DFT results

compound; space group; case; theory; remark; result
Pb3TiO5; P21, no. 4; K_Pb center; r2SCAN, against HSE06's band edges; -; "acceptor transition level relative to the valence band maximum 0.64 eV; depth of the defect's deepest level from the nearer band edge 0.64 eV; defect luminescence band maximum 2.13 eV; classical barrier for nonradiative carrier capture 1.45 eV"
HoBiS3; Pnma, no. 62; -; r2SCAN+rVV10; -; formation energy -1.44 eV/atom
Th2PdZn16; R3m; -; r2SCAN; -; formation energy -0.32 eV/atom
clinopyroxene magnesium metagermanate; -; -; G₀W₀@r2SCAN, before the exciton; -; computed fundamental gap from G0W0 without electron–hole interaction 5.80 eV
Cu5Ge; R32, no. 155; -; PBEsol; -; net magnetization 0.00 μ_B/atom
1T-titanium disulfide; -; -; rev-vdW-DF2; -; "interlayer sliding barrier 4.14 meV/Å²; interlayer slip barrier (harder-to-shear interface if there are two) 4.14 meV/Å²"
Ti2Ge3; Immm, no. 71; -; r2SCAN; -; B_0 119 GPa
Ag2ZnSiSe3S; Cm; (001) surface; HSE06, as a correction to r2SCAN+rVV10; -; "E_vac − E_VBM (HSE06) 4.97 eV; EA (HSE06) 3.30 eV"
Sc3Mo2Si3(11-22) slab; P63/mcm, no. 193; -; r2SCAN; -; surface energy 1.94 J m⁻²
Li10Zn4O9; P42/nmc, no. 137; -; PBE0; -; formation energy -1.80 eV/atom
Rh2Zn3Sn2; P63/mmc, no. 194; -; r2SCAN; -; "modulus of elasticity in shear 41 GPa; elastic modulus (E) 110 GPa"
La4IrTe3; Cmmm, no. 65; -; r2SCAN+rVV10; -; net magnetization 0.00 μ_B/atom
lithium samarium tungstate; P-1, no. 2; -; HSE06; 4f levels left out; computed energy gap 4.97 eV
MgHgO2; R-3m, no. 166; -; r2SCAN+rVV10; -; net magnetization 0.00 μ_B/atom
AlTe; P63/mmc; -; r2SCAN+rVV10; -; "density 4.09 g/cm3; cohesive energy (E_coh) 3.56 eV/atom"
LaPd2Ga; Pnma; -; r2SCAN; -; B_0 100 GPa